the reaction RhCl(CO)2* → RhCl(CO)* + CO* on Rh(211) precovered with 5.6 Cl per nm², 1.07 nm² cell by harmonic transition-state theory on RPBE//rev-vdW-DF2 (remark: the layer rearranges into a higher form than its reference, and a lower one may exist; any barrier to entering the layer is left out; may be too fast, as any rise to the separated fragments isn't counted) → log10 of the reactive uptake coefficient at 300 °C, excluding site blocking by the layer -2.9
amorphous In-Ga-Zn oxide (In:Ga:Zn = 2:3:1), In atom (neighbours O at 2.10, 2.13, 2.13 and 2.16 Å; H at 1.89 Å; nearest metal In at 3.25 Å; 1.89 Å from the defect) at an O vacancy holding one H (charge -1; as H on metal; the missing O was bonded to 3 In; nearest metals In at 1.8 Å, In at 2.3 Å, In at 2.5 Å, Zn at 2.9 Å and Ga at 3.0 Å) by LAK ΔSCF on r2SCAN geometries (remark: not checked against measurements; a learned potential made the glass; metals trap two of the electrons, and in HSE06 such forms are almost never as stable as charge +1; without the cell's charged background, about 0.2 eV higher per unit of positive charge) → In 3d core-level binding energy shift relative to the In average in the defect-free film 0.25 eV
amorphous multicomponent oxide with In, Ga and Zn cations in a mole ratio of 1:1:2, In atom (bonded to 6 O at 2.12 to 2.39 Å), quenched, defect-free, sample ID 8 by HSE06 on r2SCAN geometries (remark: such values missed their lab check, which had only other elements; a learned potential made the glass) → C_Q(¹¹⁵In) 184 MHz
hydroxylated monoclinic HfO2(-111), with 2.3 terminal OH and 2.3 bridging OH per nm², band of the symmetric Hf-O stretch of OH bonded to two Hf (mixed with the bend of OH bonded to two Hf; Hf-O stretch of OH bonded to two Hf; 2 modes per cell) at the reacting site before the step O-H* + O-HfCl3* → (O)2HfCl2* + HCl (earlier: HfCl4 binds at O-H and loses Cl as HCl), 1.3 nm² cell by DFT-PBEsol (remark: such values missed their lab check in r2SCAN+rVV10; less sure, as it couples to atoms that were held) → intensity-weighted band center in the harmonic approximation 481 cm⁻¹
bare Ir(111) surface, ordered monolayer of the carboxylic acid C8H8O2 (R-COOH → RCOO* + ½ H2, R = benzyl), coverage 3.93 molecules nm⁻², 2 per surface cell by rev-vdW-DF2 → average number of molecule–surface bonds 2 per molecule, mean O_ads–Ir_surf bond length 2.09 Å
β-Ga2O3 in C2/m, Li on Ga's site next to Sn on Ga's site, charge 0, spin 1/2, on the Ga site with 6 O at a mean 2.00 Å and the Ga site with 6 O at a mean 2.00 Å, about C1 symmetry, nucleus: O with 2 Ga at 1.80 Å and 1 Li at 1.97 Å, 2.91 Å from the atom with the most spin by r2SCAN on HSE06 geometries → ¹⁷O NQCC 4.96 MHz, spin-up minus spin-down electron count in the atom's Voronoi cell 0.076 electrons
O2 Ru1 in P4<sub>2</sub>/mnm, rutile structure, uniaxial tensile stress along [110] by DFT-r2SCAN (remark: run without spin, though a magnetic state lies lower at the highest stress) → energy relative to the unstrained structure at 1% tensile strain 1.4 meV per atom, energy relative to the unstrained structure at 2.5% tensile strain 8.8 meV per atom
SrTiO<sub>3</sub> (amorphous), reaction Sr-O + NH3 → Sr-NH2 + H-O of one molecule with one Sr-O bond, at one 2.79 Å bond picked as typical, with the attacked Sr bonded to 8 O, and the leaving O to 3 Ti and 2 Sr at angles of 75°, 83°, 88° and 161° to the bond, with the molecule beside it, before it reacts by r2SCAN+rVV10 (remark: a learned potential made the glass; other bonds change too) → d(Sr–O) between the attacked and leaving atoms 2.84 Å, r(Sr_attacked–N_molecule) 3.19 Å, distance between the attacking molecule's nitrogen and the transferring hydrogen 1.03 Å, distance between the leaving-group oxygen and the transferring hydrogen 2.21 Å
α-cristobalite SiO<sub>2</sub>(101) surface with 4.9 single silanol groups per nm², surface O atom (bonded to Si, and to Co of the adsorbate; 0.3 Å below the adsorbate-free surface's top heavy atom) beside the adsorbed product of the step O-Co(C5H5)* + HCOOH → O-Co(O2CH)* + CpH (earlier: CoCp2 binds at O-H and loses Cp as CpH), adsorbed at an areal density of 0.61/nm² by r2SCAN on r2SCAN+rVV10 geometries (remark: the product may have lower forms) → ground-state QTAIM charge of O -1.45 e, Bader charge on core-ionised O, counting the hole's positive charge -0.83 e
amorphous In-Ga-Zn oxide (In:Ga:Zn = 3:2:1), O atom (bonded to 2 Ga and 1 Zn; 2.95 Å from the defect) at interstitial H (charge +1; as a hydroxyl; nearest metals Ga at 2.5 Å, In at 2.6 Å, In at 2.7 Å, In at 2.8 Å and In at 2.8 Å) by LAK on r2SCAN geometries (remark: such values missed their lab check; a learned potential made the glass) → oxygen-17 quadrupolar coupling C_Q 4.79 MHz
4H-SiC in P63mc, Al on Si's site next to O on C's site, 4H polytype, charge 0, spin 1/2, on the hexagonal site of C and the quasi-cubic site of Si, about C1 symmetry by r2SCAN on HSE06 geometries → net spin magnetization summed over all Al sites 0.02 electrons, net spin magnetization summed over all C sites 0.19 electrons, net spin magnetization summed over all O sites 0.10 electrons, net spin magnetization summed over all Si sites 0.69 electrons
initially bare hexagonal La2O3(0001), after adsorbing 7.5 HF per nm², reaction HF(g) → HF(surface, split or whole), 1.20 nm² cell by HSE06//r2SCAN+rVV10 (remark: not checked against measurements; a rebuilt layer, which a real surface needn't reach) → cumulative average reaction energy up to this coverage, starting from zero -2.49 eV, mean energy of reaction for raising the coverage from 5.8 per nm² to this value -2.59 eV
gas-phase dissociative ionization e⁻ + MnCp(CO)2(OH2) → Mn(CO)2(OH2)⁺ + Cp + 2 e⁻ by B2GP-PLYP-D3(BJ)//ωB97X-D3(BJ) (remark: not checked against measurements; spin-contaminated) → thermochemical threshold at 0 K 10.55 eV
self-standing TiO<sub>2</sub>(010) film of 6 cationic layers derived from the bulk brookite structure, HF adsorbed on both surfaces at 2 per 47 Å² each, indexed to lattice parameters 9.2, 5.4 and 5.1 Å by r2SCAN+rVV10 (remark: not checked against measurements; sensitive to the arrangement of H) → (d_1,2 − d<sub>bulk</sub>)/d<sub>bulk</sub> for cation planes numbered from the face with higher E<sub>vac</sub> 0.1 %, (d_2,3 − d<sub>bulk</sub>)/d<sub>bulk</sub> for cation planes numbered from the face with higher E<sub>vac</sub> 0.3 %, (d_3,4 − d<sub>bulk</sub>)/d<sub>bulk</sub> for cation planes numbered from the face with higher E<sub>vac</sub> -0.1 %, (d_4,5 − d<sub>bulk</sub>)/d<sub>bulk</sub> for cation planes numbered from the face with higher E<sub>vac</sub> 0.3 %, (d_5,6 − d<sub>bulk</sub>)/d<sub>bulk</sub> for cation planes numbered from the face with higher E<sub>vac</sub> 0.1 %
reaction Cu(P(CH3)3)(acac)(g) + 11/2 O3(g) → Cu(s) + CH3C(O)CHO(g) + P(CH3)3(g) + 2 CO2(g) + 11/2 O2(g) + 3/2 H2O(g), acac: acetylacetonate by r2SCAN+rVV10//rev-vdW-DF2 (remark: this method missed its lab check, putting depositions too far uphill) → ΔE<sub>elec</sub> of reaction -19.73 eV, Gibbs free energy of reaction at 200 °C and 1 bar partial pressure of each gas -22.91 eV, Gibbs free energy of reaction at 300 °C and 1 bar partial pressure of each gas -23.57 eV, Gibbs free energy of reaction at 400 °C and 1 bar partial pressure of each gas -24.21 eV
Si-site Ga near the a-SiO<sub>2</sub>/a-InGaZnO<sub>4</sub> interface, at a depth of 0.3 Å in amorphous SiO<sub>2</sub> from interface 2, 4-fold coordinated by O by TASK (remark: one site in one model; involves a charge at which the stack's own anions bond to each other; the same calculation in HSE06 missed its lab check) → effective U for charge state 0 0.77 eV
aniline adsorbed on GaAs(110), with one OH on each top Ga and one H on each top As, molecularly adsorbed at 0.74 per nm² by ωB97M-V//r2SCAN+rVV10 (remark: not checked against measurements; the clean slab may have lower forms; a bond of the surface opens) → adsorption energy (negative if bound) -0.81 eV
Cd1 Te1, H<sub>i</sub>, total magnetic moment 1 μB for q = 0 and 0 μB for q = -1 by HISS (remark: one charge is never the lowest (negative U); one vibration describes it poorly; such values missed their lab check) → Huang–Rhys factor for lattice relaxation after the charge-state change -1 → 0, evaluated in charge state 0 68, effective phonon energy at charge 0, 0/-1 configuration coordinate 13 meV, effective phonon energy at charge -1, 0/-1 configuration coordinate 15 meV, luminescence band width at 0 K for capture of a hole by the defect with charge -1 0.10 eV
amorphous InGaZnO4 with 6.9 OH per nm², band of the Zr-Cl stretch of Cl bonded to Zr (one mode per cell) at the reacting site after the step O-ZrCl3* + H2O → O-ZrCl2(OH)* + HCl (earlier: ZrCl4 binds at O-H and loses Cl as HCl), 1.2 nm² cell by r2SCAN+rVV10 (remark: not checked against measurements; one small patch, and a learned potential made the glass; other bonds also changed, which the equation doesn't show; the product may have lower forms) → infrared band strength per cell for out-of-plane polarisation 31 km/mol
amorphous oxide of In and Zn in the atomic ratio 5:1, O atom (neighbours Zn at 1.92 Å (which has 4 O), In at 2.12 Å (5 O), In at 2.20 Å (6 O)), defect-free quenched configuration #3, spectral broadening 1 eV, measured ZnO peak used as the energy calibration standard by r2SCAN with half a core hole (remark: not checked against measurements; a learned potential made the glass) → O K-edge absorption cross section at the 1st of 2 peaks 0.87 Mb, O K-edge absorption cross section at the 2nd of 2 peaks 0.77 Mb
In-site Fe near the a-HfO<sub>2</sub>/a-In<sub>3</sub>GaZn<sub>2</sub>O<sub>8</sub> interface, at a depth of 0.7 Å in amorphous In<sub>3</sub>GaZn<sub>2</sub>O<sub>8</sub> from interface 2, 6-fold coordinated by O by DFT-r2SCAN (remark: one site in one model; one charge is only metastable; the glass itself may hold the carrier; includes a wider rearrangement of the stack; not converged with the cell's size) → Fermi level above the amorphous In<sub>3</sub>GaZn<sub>2</sub>O<sub>8</sub> VBM at which charge states +2 and +1 have equal formation energy -0.03 eV
lateral Ru transport along the coincidence interface of the (111) face of Rh with the Si-terminated (111) face of 3C-SiC, domain-matched at 4:3 surface unit cells, 30° twist, SiC carrying strains of 0.7% and 0.7% by DFT-r2SCAN (remark: this method missed its lab check; an idealized interface; not relaxed in its magnetic state) → segregation energy from the energetically most favorable site in bulk rhodium (negative if exothermic) 0.00 eV
amorphous In-Ga-Zn oxide (In:Ga:Zn = 3:1:2), H atom (of a hydroxyl; nearest O at 0.967 and 2.69 Å; its O has Zn at 2.07 Å (which has 4 O), Zn at 2.07 Å (4 O), In at 2.26 Å (6 O)) at an O vacancy holding two H (charge +2; as one H on metal and a hydroxyl; the missing O was bonded to 4 In; nearest metals In at 2.1 Å, In at 2.3 Å, In at 2.3 Å, In at 2.6 Å and Ga at 3.5 Å) by HSE06 on r2SCAN geometries (remark: such values missed their lab check, which had only other elements; a learned potential made the glass) → ²H quadrupole coupling constant C_Q 0.305 MHz, asymmetry η<sub>Q</sub> of the quadrupole coupling tensor 0.02
amorphous In-Ga oxide (In:Ga = 1:2), In atom (bonded to 5 O; to 6 O without the defect; 2.22 Å from the defect) at an O vacancy (charge +2; the missing O was bonded to 1 In and 2 Ga; nearest metals Ga at 2.0 Å, Ga at 2.1 Å, In at 2.2 Å, Ga at 3.3 Å and Ga at 3.5 Å) by LAK on r2SCAN geometries (remark: such values missed their lab check, which had only other elements; a learned potential made the glass) → C_Q(¹¹⁵In) -206 MHz
bare Al(111) surface, ordered monolayer of the amine C4H11N (R-NH2 → RNH2*, R = butyl), coverage 3.63 molecules nm⁻², 1 per surface cell by r2SCAN+rVV10 on rev-vdW-DF2 geometries (remark: this kind of calculation missed its lab check; such changes were mostly too negative; a thicker slab binds a little more weakly) → change in work function after coating (Δφ) -2.53 eV
amorphous oxide of In and Zn in the atomic ratio 1:1, O atom (bonded to 2 In and 2 Zn; 3.96 Å from the defect) at interstitial H (charge +1; as a hydroxyl; nearest metals Zn at 2.3 Å, Zn at 2.3 Å, Zn at 2.6 Å, Zn at 2.9 Å and In at 3.0 Å) by DFT-r2SCAN (remark: not checked against measurements; a learned potential made the glass; without the cell's charged background, about 0.2 eV higher per unit of positive charge; with the core hole its sign may differ) → initial-state oxygen 1s core-electron binding energy minus its mean value in the film without defects 0.06 eV, initial-state chemical shift of the O 1s XPS binding energy from the same atom's defect-free value 0.01 eV
Si-Si bond rupture of SiH<sub>2</sub>-Si under attack by HF<sub>2</sub>⁻ (with NH<sub>4</sub>⁺) in aqueous solution, on an edge of a ten-atom cage of silicon with H caps, as on a (100) face (cluster model), associative mechanism, 3 additional explicit waters, preformed etchant complex at 1 mol/L by ωB97M-V/C-PCM//B3LYP-D4 (remark: this method missed its lab check; rough, as its top isn't a saddle; B3LYP-D4 and ωB97M-V disagree, so the saddle may be misplaced) → Gibbs energy of activation at 25 °C taken as the largest increase from the reactants or any preceding minimum 106.2 kJ mol⁻¹, log10 of the per-bond transition state theory rate in s⁻¹ at 25 °C with 1 M preformed etchant complex -5.8
amorphous oxide of Ga and Zn in the atomic ratio 5:1, O atom (bonded to 3 Ga; 1.65 Å from the defect) at interstitial H (charge -1; as a hydroxyl; nearest metals Ga at 2.3 Å, Ga at 2.5 Å, Ga at 2.6 Å, Zn at 2.7 Å and Ga at 2.9 Å) by DFT-r2SCAN (remark: not checked against measurements; a learned potential made the glass; metals trap two of the electrons; without the cell's charged background, about 0.2 eV higher per unit of positive charge; with the core hole its sign may differ) → initial-state oxygen 1s core-electron binding energy minus its mean value in the film without defects 0.04 eV, initial-state chemical shift of the O 1s XPS binding energy from the same atom's defect-free value 0.34 eV
θ-Al<sub>2</sub>O<sub>3</sub> in C2/m, H<sub>i</sub>–Ga<sub>Al</sub> pair, charge 0, spin 1/2, on the Al site with 4 O at a mean 1.77 Å, about C1 symmetry, nucleus: O with 2 Al at 1.75 to 1.82 Å and 1 Ga at 1.83 Å, 2.52 Å from the atom with the most spin by DFT-HSE06 (remark: this charge is never the stable one) → isotropic hyperfine parameter a for ¹⁷O -40.4 MHz, anisotropic ¹⁷O hyperfine coupling constant b (A∥ = a + 2b) -8.09 MHz, ¹⁷O NQCC 4.60 MHz, asymmetry of the EFG tensor 0.54, spin-up minus spin-down electron count in the atom's Voronoi cell 0.047 electrons, s contribution to the site's PAW-sphere spin magnetisation 0.005 electrons
gas-phase ion-pair formation e⁻ + RuCpEt → RuCp⁺ + C2H5⁻ + e⁻ by CCSD(T)//ωB97X-D3(BJ) (remark: not checked against measurements; some of this molecule's thresholds have a large triples correction) → thermochemical threshold at 0 K 9.18 eV
formation of SiF<sub>3</sub> and SiCl<sub>3</sub>F from SiF<sub>4</sub> and SiCl<sub>3</sub> via gas-phase abstraction by PW6B95-D3(BJ)//ωB97X-D3(BJ) (remark: the same calculation in ωB97M-V missed its lab check on activation energies) → activation enthalpy ΔH‡ at 298 K for the doublet pathway from isolated reactants 121.3 kJ mol⁻¹
a Ge vacancy near the interface of SiO2 on Ge(001), 4.9 Å into the Ge from interface 1, at a site bonded to 4 Ge by DFT-HSE06 (remark: one site in one model; not converged with the cell's size; this method missed its lab check) → thermodynamic transition level ε(0/-1) relative to the Ge valence band maximum 0.05 eV, thermodynamic transition level (0/-1), energy below the conduction band minimum of Ge 0.62 eV, Fermi level above the amorphous SiO<sub>2</sub> VBM at which charge states 0 and -1 have equal formation energy 3.45 eV, depth of the (0/-1) defect level below the conduction band edge of amorphous SiO<sub>2</sub> 4.03 eV, thermodynamic transition level ε(-1/-2) relative to the Ge valence band maximum 0.28 eV, thermodynamic transition level (-1/-2), energy below the conduction band minimum of Ge 0.39 eV